Simulation summary

With DFT (LDA), we obtain for Sn2CGe in R3m (+0.75% equibiaxial strain in (0001)) (remark: doubtful) a Fermi velocity averaged over the Fermi surface of 4.433 10⁵ m/s.